Calculated properties

1. Nb-substituted TaSi2(10-12) (Si-terminated, one Si → Nb, site depth 4.2 Å): BEEF-vdW on rescaled rev-vdW-DF2 geometries (remark: the same calculation in rev-vdW-DF2 missed its lab check on pure metals) substitution energy of Nb for Si relative to bulk Nb and bulk Si 1.87 eV
2. MoSi2 (I4/mmm), Bi on Mo's site, rich limits set by the pure elements or spontaneous vacancies, ignoring other compounds: r2SCAN (remark: not checked against measurements; may not be converged with the cell's size) Bi impurity formation energy in the Mo-rich limit, referenced to bulk Bi 8.61 eV, Bi impurity formation energy in the Si-rich limit, referenced to bulk Bi 7.20 eV
3. Pt(111) (clean surface), ordered monolayer of the phosphonic acid C6H7O3P (R-PO(OH)2 → RPO3H* + ½ H2, R = phenyl): r²SCAN+rVV10 on rev-vdW-DF2 geometries (remark: not checked against measurements; a small difference, which magnifies errors) differential reaction energy per molecule from 3.75 to 4.28 molecules/nm² (negative = favorable) -1.3 eV
4. Ni(111) (clean surface), ordered monolayer of the phosphonic acid C11H23O3P (R-PO(OH)2 → RPO3H* + ½ H2, R = undec-10-enyl), packing density 4.81 molecules/nm², 1 per supercell: r²SCAN+rVV10 on rev-vdW-DF2 geometries (remark: this kind of calculation missed its lab check; such changes were mostly too negative) coating-induced work function change -0.81 eV
5. baddeleyite-type HfO2, Y-on-Hf substitution adjacent to an Y-on-Hf substitution, charge -1, spin 1/2, about C1 symmetry, nucleus: Hf with 7 O at 2.05 to 2.21 Å, 2.09 Å from the atom with the most spin: PBEsol on HSE06 geometries (remark: a lower, rearranged state exists) spin-up minus spin-down electron count in the atom's Voronoi cell -0.013 electrons
6. hexagonal AlN (No. 186), brittle cleavage along a (10-10) sheet of C solutes occupying N lattice sites, wurtzite, 1.62 C atoms/nm² (1 per 4 primitive surface cells), charge-neutral supercell, cleaved across an interlayer spacing of 1.79 Å, both faces terminated by Al and N: r2SCAN traction at a rigid opening displacement of 0.25 Å 37.9 GPa, traction at a rigid opening displacement of 0.45 Å 43.9 GPa, traction at a rigid opening displacement of 0.65 Å 41.1 GPa, traction at a rigid opening displacement of 0.9 Å 33.6 GPa, traction at a rigid opening displacement of 1.4 Å 18.7 GPa, traction at a rigid opening displacement of 2.2 Å 5.93 GPa
7. Si(100)-(2×1):Cl (one Cl per dimer atom) after exchange of 6.8 Cl per nm² for F, one impact of a neutral 25 eV Ar atom, incident at 0° to the surface normal, trajectory 1.31 Å and 0.63 Å from two Si atoms at depths of 2.5 Å and 3.8 Å below the top respectively, 0 K slab: PBEsol on r²SCAN geometries (remark: not checked against measurements; not converged with the k-mesh; one trajectory, not a mean) ΔE_final of the relaxed Ar-holding slab and everything that left it, at rest, relative to the untouched slab plus free Ar 6.85 eV
8. solid Ni(C9H21Si2)2 (C9H21Si2 has SMILES C[Si](C)(C)C=C[CH-][Si](C)(C)C), molecular crystal, space group P-1: PBE0-D4//rev-vdW-DF2 (remark: the same calculation in rev-vdW-DF2 missed its lab check on differences between like compounds) static energy of sublimation ΔE_sub, phonons and molecular vibrations excluded 110.3 kJ/mol, ΔH_subl at T = 298 K 107.2 kJ/mol, change in D4 dispersion energy on sublimation (static, gas minus crystal) 131.7 kJ/mol
9. cation-codoped polar orthorhombic ZrO2 containing Si (3.12% of cation sites) and Sn (3.12% of cation sites), 0 GPa, one Zr30SiSnO64 quasirandom supercell, lowest of the unconstrained ferroelectric switching paths found, 32 formula units: r²SCAN+rVV10 average volume per cation in the transition-state structure 33.96 Å^3, calculated bandgap (at the transition state) 4.3 eV
10. Au (Fm-3m), free-standing 1.19 nm thick (111) film, 5 atomic layers, with 6.8 N atoms/nm² adsorbed in an ordered layer on the top face, 300 K, current along [10-1], by projection on atomic spheres: r2SCAN (remark: the adsorbed layer is unstable against desorbing as molecules) fraction of the ballistic conductance carried by the adsorbed N atoms 9.4 %, proportion of the total ballistic conductance G_bal in atomic plane 1, counting from the top 18.1 %, proportion of the total ballistic conductance G_bal in atomic plane 2, counting from the top 14.9 %, proportion of the total ballistic conductance G_bal in atomic plane 3, counting from the top 19.9 %, proportion of the total ballistic conductance G_bal in atomic plane 4, counting from the top 18.7 %, proportion of the total ballistic conductance G_bal in atomic plane 5, counting from the top 19.0 %
11. amorphous In-Zn-O with In:Zn = 2:1, O atom (bonded to 3 In; 2.87 Å from the defect) at an O vacancy (charge +2; the missing O was bonded to 4 In and 1 Zn; nearest metals In at 2.3 Å, In at 2.3 Å, Zn at 2.4 Å, In at 2.4 Å and In at 2.5 Å): LAK on r²SCAN geometries (remark: such values missed their lab check; a learned potential made the glass; the sign means little, as η is near 1) NQCC C_Q for ¹⁷O 5.56 MHz
12. protolytic elimination of HCl from GeCl4 + H2O2 to form GeCl3OOH in the gas phase: transition-state theory with Eckart tunneling on r²SCAN-D4//ωB97X-D3(BJ) (remark: the same calculation in ωB97M-V missed its lab check on rates) base-10 logarithm of the limiting high-pressure rate constant k∞ in cm³ molecule⁻¹ s⁻¹ at 100 °C -24.3, base-10 logarithm of the limiting high-pressure rate constant k∞ in cm³ molecule⁻¹ s⁻¹ at 200 °C -22.0, base-10 logarithm of the limiting high-pressure rate constant k∞ in cm³ molecule⁻¹ s⁻¹ at 300 °C -20.5, base-10 logarithm of the limiting high-pressure rate constant k∞ in cm³ molecule⁻¹ s⁻¹ at 400 °C -19.4
13. amorphous Ga-Zn-O with Ga:Zn = 1:5, Zn atom (bonded to 4 O; 3.14 Å from the defect) at an O vacancy with one H 2.3 Å away (charge -1; as H on metal; the missing O was bonded to 1 Ga and 3 Zn; the metals nearest to the vacant site are Zn at 1.3 Å, Ga at 1.5 Å, Zn at 2.0 Å, Zn at 2.4 Å and Zn at 3.5 Å): r2SCAN (remark: such values missed their lab check; a learned potential made the glass; metals trap two of the electrons, and in HSE06 such forms are almost never as stable as charge +1) zinc-67 quadrupolar coupling C_Q 31.2 MHz, electric field gradient asymmetry parameter 0.61
14. gallium dangling bond back-bonded to three nitrogen atoms near the interface of SiO2 on polar GaN faces, 0.7 Å into the GaN from interface 1, the Ga face, (0001), of GaN against SiO2, total charge 0, reaction: among the atoms of Ga-H + HCl, a step that breaks Ga-H and O-H and forms Ga-Cl and H-H: RPBE (remark: one path at one site in one model; not checked against measurements) reaction energy, ΔE -0.08 eV
15. CoCl2(10-14) with one added CoCl2 unit, reaction CoH* + Cl* + H2(g) → CoH2* + HCl(g) at the added Co atom (originally bonded to 4 Cl), 1.49 nm² cell: RPBE//r²SCAN+rVV10 (remark: not checked against measurements; a state may be metastable; another spin state is close in energy; its electronic state is in doubt) reaction energy for uptake of the ligand 0.64 eV
16. ZB GaAs, As self-interstitial, total magnetic moment 0 μB for q = +1 and 1 μB for q = 0, metastable configuration at q = 0: r2SCAN ΔQ in the one-dimensional configuration coordinate diagram (+1/0) 13.52 amu^½ Å, ΔR_max between charge states +1 and 0 0.76 Å